Calculated properties

- Nb3Al2C (space group P4132), (001) surface, 5.3 Å film: MACE-MPA-0 (machine-learned potential) γ_surf 2.34 J/m2
- BiAsS3 (space group Pnma), (001) surface, 6.5 Å film: DFT (PBEsol) ionization potential 5.53 eV
- Cd3Hg2SeS4 (space group Imm2): PET-MAD-S 1.6 (machine-learned potential) isotropic aggregate V_S 1.527 km s⁻¹, elastic Debye temperature θ_D 172.6 K
- Sc₂InSe (space group P6₃/mmc, no. 194), (112̄0) surface plane, film thickness 5.4 Å: r2SCAN meta-GGA vacuum work function 3.37 eV
- Bi₂Se₂Te, S_Se defect (3-fold site) in a sheet, S doping level: 7.14%: r²SCAN+D4 (remark: doubtful) ionization potential 5.65 eV
- ordered NbAs₀.₃₇₅P₀.₆₂₅ (space group Amm2, no. 38), V_P× defect (site 1 of 4), 32-atom cell, chemical potentials of the pure elements: HSE06 hybrid DFT (remark: doubtful: it includes the strain energy of another functional's geometry) E_f 4.74 eV
- SrAg2TeS (space group Cmcm): r2SCAN meta-GGA (remark: doubtful: the cell and its end members may not have kept one structure) mixing enthalpy with respect to I4/mmm SrAg₂Te₂ and I4/mmm SrAg₂S₂ 4.956 meV per atom
- K₃N (space group P6₃/mcm, no. 193), S_N defect, substitution level 1/6: vdW-DF-C09 DOS near E_F (about ±0.4 eV) 0.699 states/eV per atom